First-principles data

Within r2SCAN+rVV10, the reaction SiH3CH3(g) → SiH2CH3* + H* (dissociative adsorption) at two bonded surface atoms (bare Ge and bare Ge) on otherwise H-passivated Si(110) surface (1.25 nm² surface cell) is found to have a TS distance between the Si and Ge atoms that become bonded of 2.89 Å, a TS distance between the H and Ge atoms that become bonded of 1.64 Å, a TS bond length of the Si–H bond that is cleaved of 1.85 Å and a lower bound on the TS imaginary frequency of 274 1/cm.